First-principles data

- atomic H adsorbed on Si-terminated NiSi2(111) precovered with 15.6 Ni per nm², 1.15 nm² cell: rev-vdW-DF2 shortest bond from adsorbate H to surface Ni 1.57 Å, shortest bond from adsorbate H to surface Si 1.78 Å